Calculated properties

Task: estimate the ωB97M-V//ωB97X-D3(BJ) result for gaseous TaMe5 (name: pentamethyltantalum).
Answer: Ta 5d character of the excess-electron orbital in the relaxed anion 85 %, H 1s character of the excess-electron orbital in the relaxed anion 10 % and RMS radius of the excess-electron orbital in the relaxed anion 1.6 Å

Task: estimate the LAK on r²SCAN geometries result for germanium (space group Fd-3m) substitutionally doped with arsenic to 8.1×10²⁰ atoms/cm³ (1.85 atomic percent) (periodic array of neutral dopants, at the undoped r2SCAN lattice, no spin-orbit coupling, conduction band edge taken at L) (remark: not checked against measurements; the Fermi level is uncertain; the sampled k-points may miss some valleys).
Answer: EF − EC 0.429 eV

Q: What does ωB97M-V//r²SCAN+rVV10 give for the reaction Ge-H* + AlMe2(OiPr) → Ge-AlMe(OiPr)* + CH4 (ligand exchange on a hydrogen-ended surface) on H-saturated Ge(100)-(2×1) dimer surface, one H per dimer atom (1.28 nm² cell) (remark: not checked against measurements)?
A: The pre-reaction adsorption energy, negative when bound is -0.68 eV, the net reaction energy including product desorption, from separated reactants to separated products is -0.99 eV, the reaction energy to the adsorbed product state, referenced to the separated reactants, before desorption is -1.25 eV and the E_des (product) is 0.26 eV.

Task: estimate the HSE06-D3(BJ)//r²SCAN+rVV10 result for a full inhibitor layer of butanethiol (bound by BuSH + OH* → C4H9S* + H2O) on a-InGaZnO4 (6.9 OH/nm²) (1.16 nm² cell, 5.2 molecules per nm²) (remark: r2SCAN+rVV10 missed its lab check on layers' densities and losses; one patch of a glass that a learned potential made; the slab has a lower form).
Answer: mean reaction energy per molecule -0.66 eV and adsorption reaction energy of the weakest-bound molecule in the layer (negative = exothermic) -0.32 eV

Q: What does optB88-vdW//rev-vdW-DF2 give for the reaction SiHF* → SiF* + H* on Ir(111) (remark: not checked against measurements)?
A: The surface reaction energy ΔE, each adsorbate in its own cell is -0.76 eV.

Task: estimate the CCSD(T)//ωB97X-D3(BJ) result for NH2⁻ formation via the gas-phase ion-pair process V(NH2) + e → NH2⁻ + V⁺ + e (remark: not checked against measurements).
Answer: thermodynamic threshold (T = 0 K) 9.50 eV

Q: What does transition-state theory on r²SCAN+rVV10 give for W(CO)6 adsorbed on a full inhibitor layer of (dimethylamino)trimethylsilane (bound by SiMe3(NMe2) + H* → SiC3H9* + C2H7N; 2.7 per nm²), less one molecule per cell, on a-Al2O3 (7.2 OH/nm²) (1.11 nm² cell) (remark: not checked against measurements; one patch of a glass that a learned potential made; the slab has a lower form; with estimated vibrations)?
A: The Arrhenius activation energy Ea,des for desorption of the intact molecule, T = 250 °C is 0.59 eV, the log10 of the pre-exponential factor for molecular desorption in s⁻¹ at 250 °C is 16.5, the log10 of the molecular desorption rate constant in s⁻¹ at 150 °C is 9.5, the log10 of the molecular desorption rate constant in s⁻¹ at 250 °C is 10.9 and the log10 of the molecular desorption rate constant in s⁻¹ at 350 °C is 11.8.

Q: What does transition-state theory on r²SCAN+rVV10 give for the reaction RuCp2 → C10H9Ru* + H* (by C-H scission; RuCp2 = bis(cyclopentadienyl)ruthenium) at a full inhibitor layer of ethanol (bound by EtOH → C2H5O* + ½ H2; 5.7 per nm²), less one molecule per cell, on clean (0001) surface of ruthenium (1.57 nm² cell, gas at 10 Pa) (remark: not checked against measurements; assumes that the H is carried off; from a constrained structure, not a true saddle; the inhibitors move aside, over an unknown barrier; the top may be a constrained point on the way into the layer; with estimated vibrations)?
A: The lg(r_net / s⁻¹) per site, competing pathways excluded, T = 150 °C is 3.3, the lg(r_net / s⁻¹) per site, competing pathways excluded, T = 250 °C is 2.6 and the lg(r_net / s⁻¹) per site, competing pathways excluded, T = 350 °C is 2.2.